We ran PBE on Cr3PO7 (R3m) and found that its formation energy is -1.9 eV per atom.

We ran SevenNet-l3i5 (machine-learned potential) on full-Heusler AlTaFe2 (Fm-3m) and found that its formation energy is -0.5 eV per atom.